Within r²SCAN+rVV10, CaLuAgTe3 (space group P21/m) is found to have a density of 6.76 g/cm3, an E_hull (compound itself excluded from the hull) of 8 meV atom⁻¹ and an energy of cohesion of 4.21 eV/atom.
LaMn4Sb12 (space group Im-3) was studied in r²SCAN, where its bulk elastic modulus equals 47 GPa.
SiC2F8 (space group C2, No. 5) was studied in optB86b-vdW, where its mean atomic volume equals 14 A^3/atom.
Within GGA-PBEsol, FeMnB (space group P63mc, No. 186) is found to have a bulk elastic modulus of 310 GPa.
Within r²SCAN+rVV10, ordered Hg0.4Zn0.6Te (space group P-6m2, No. 187) is found to have an E_f of -0.2 eV/atom.
The (010) face of CdBr2Cl3 (space group P-1, No. 2) was studied in r²SCAN+rVV10 (remark: may be polar), where its specific surface energy equals 0.1 J m⁻².
Ta3Ni4Sn4 (space group I-42m) was studied in r²SCAN, where its bulk elastic modulus equals 141 GPa.
Within r²SCAN+rVV10, bismuth(III) selenide (space group Fd-3m, No. 227) is found to have a density of 5.86 g/cm3, an E_hull (compound itself excluded from the hull) of 295 meV atom⁻¹ and an energy of cohesion of 2.78 eV/atom. In the lab, Bi2Se3 (R-3m) shows a cohesive energy of 2.62 eV per atom (heats of formation). In the lab, Bi2Se3 (tetradymite, R-3m) shows a density of 7.51 g/cm³.
Within r²SCAN, the (109) face of Rh2CoFe6 (space group I4/mmm, No. 139) is found to have a specific surface energy of 2.4 J m⁻².
Zr(HPO4)F2 (space group P2) was studied in r²SCAN, where its theoretical lowest direct bandgap equals 5.07 eV.
Within r²SCAN, Al5N4 (space group P-3m1, No. 164) is found to have a density of 3.85 g/cm3, an E_hull (compound itself excluded from the hull) of 331 meV atom⁻¹, an energy of cohesion of 5.24 eV/atom and a Fermi-level density of states of 0.04 per eV per atom.
Within r²SCAN+rVV10, V3Te2Se (space group Cmcm, No. 63) is found to have a density of 6.40 g/cm3, an E_hull (compound itself excluded from the hull) of 14 meV atom⁻¹ and an energy of cohesion of 4.52 eV/atom.
TiTaBi2 (space group P4/nmm) was studied in r²SCAN+rVV10, where its largest atom-resolved magnetic moment equals 1.18 Bohr magnetons, its μ_0M_s equals 0.00 T, its modulus of the electron spin polarization P(E_F) equals 0.00 % and its E(lowest non-FM order) − E(FM) equals -45 meV per magnetic atom.
PtMg2Te (space group R-3m, No. 166) was studied in r²SCAN, where its mean atomic volume equals 22 A^3/atom.
Within r²SCAN+rVV10, BiGeSe4 (space group P2/c) is found to have a magnetization M of 0.0 μB per atom.
Within r²SCAN+rVV10, SrSn2 (space group R-3m) is found to have a mean atomic volume of 33 A^3/atom.
Within r²SCAN, GaNb6Ca (space group Pm-3, No. 200) is found to have a magnetization M of 0.0 μB per atom.
Within r²SCAN+rVV10, HfInTe3 (space group C2/m, No. 12) is found to have an E_f of -0.7 eV/atom.
bismuth ferrite (space group P63cm, No. 185) was studied in HSE, where its theoretical E_gap equals 2.4 eV.
Within r²SCAN, AlPd9Ni2Te2 (space group P4/mmm, No. 123) is found to have an E_f of -0.3 eV/atom.
Within r²SCAN, Ti5NiN (space group Pnma) is found to have a mean atomic volume of 14 A^3/atom.
Within r²SCAN+rVV10, Pd5Te3 (space group P321, No. 150) is found to have a mean atomic volume of 20 A^3/atom.
Within r²SCAN+U, Fe2Si2O7 (space group Aea2) is found to have a largest atom-resolved magnetic moment of 3.70 Bohr magnetons, a μ_0M_s of 0.00 T and an E(lowest non-FM order) − E(FM) of -190 meV per magnetic atom.
GaInSr2O5 (space group P21/c, No. 14) was studied in r²SCAN, where its magnetization M equals 0.0 μB per atom.